Calculated properties

HSE06 gives w-ZnS:Mg with Mg at 4.17% of cation sites (fully relaxed Zn46Mg2S48 supercell, one special quasi-random structure) (remark: this method missed its lab check) a calculated band gap (counting any defect levels) of 3.40 eV.